Calculations on monoclinic In2AlGaO6 (Cm, #8) with GGA-PBE (remark: doubtful: it includes the strain energy of another functional's geometry) yield an energy of formation of -1.82 eV per atom.